## Y2TaTe5 (P-1)
r2SCAN+rVV10 results
ρ_calc: 6.41 g/cm^3
energy above the lowest-energy combination of other phases: 105 meV atom⁻¹
cohesive energy: 4.80 eV/atom
DOS(E_F): 0.44 per eV per atom

## Sc3N (P-3m1)
r²SCAN results
ρ_calc: 3.40 g/cm^3
cohesive energy: 5.28 eV/atom
DOS(E_F): 0.442 per eV per atom

## Pt2O3 (platinum(III) oxide) (Cm)
r²SCAN results
ρ_calc: 12.88 g/cm^3
energy above the lowest-energy combination of other phases: 55 meV atom⁻¹
cohesive energy: 4.51 eV/atom
DOS(E_F): 0.16 per eV per atom

## Mo2CoAs3 (Immm)
r2SCAN+rVV10 results
ρ_calc: 8.87 g/cm^3
energy above the lowest-energy combination of other phases: 152 meV atom⁻¹
cohesive energy: 4.51 eV/atom
DOS(E_F): 0.31 per eV per atom

## Ba2Ru3O9 (I23)
r²SCAN results
ρ_calc: 5.76 g/cm^3
energy above the lowest-energy combination of other phases: -6 meV atom⁻¹
cohesive energy: 5.27 eV/atom
DOS(E_F): 0.12 per eV per atom

## BeB2C2 (Pm)
r²SCAN results
ρ_calc: 2.29 g/cm^3
energy above the lowest-energy combination of other phases: 29 meV atom⁻¹
cohesive energy: 6.41 eV/atom

## Zn2Sc2O5 (Pc)
r²SCAN results
ρ_calc: 4.75 g/cm^3
energy above the lowest-energy combination of other phases: 40 meV atom⁻¹
cohesive energy: 5.63 eV/atom

## Cu2O3 (R-3c)
r²SCAN results
ρ_calc: 6.21 g/cm^3
cohesive energy: 3.82 eV/atom

## Ni3RuSb3 (Cc)
r2SCAN+rVV10 results
ρ_calc: 9.40 g/cm^3
energy above the lowest-energy combination of other phases: 59 meV atom⁻¹
cohesive energy: 4.43 eV/atom
DOS(E_F): 0.60 per eV per atom

## SbSiSe4 (P-1)
r2SCAN+rVV10 results
ρ_calc: 4.25 g/cm^3
energy above the lowest-energy combination of other phases: 47 meV atom⁻¹
cohesive energy: 3.40 eV/atom

## Ba2CuZrN3 (Cmce)
r²SCAN results
ρ_calc: 5.77 g/cm^3
energy above the lowest-energy combination of other phases: 41 meV atom⁻¹
cohesive energy: 5.05 eV/atom

## AlGe2N3 (Pmn21)
r²SCAN results
ρ_calc: 4.55 g/cm^3
energy above the lowest-energy combination of other phases: 126 meV atom⁻¹
cohesive energy: 4.80 eV/atom